Computed values

At the HISS level, CaAu2AgZn2 [P-3m1] shows an electronic DOS in a window of about ±0.4 eV centered on the Fermi energy of 0.316 states/eV per atom.

At the r2SCAN-L level, Hf substituting for Sc in ScPdIn5 [P4/mmm] (1 in 4) shows an electronic DOS in a window of about ±0.4 eV centered on the Fermi energy of 0.412 states/eV per atom.